crystal	symmetry	method	result
BaAl2Ge2	Pnma	r2SCAN+rVV10	density 4.69 g/cm³; energy above competing phases -120 meV/atom; cohesive energy 4.07 eV/atom; states at Fermi level 0.06 per eV per atom
Y$_{2}$ScIrW$_{2}$O$_{12}$	P2$_{1}$	r2SCAN	shear modulus 82 GPa; Young's modulus 213 GPa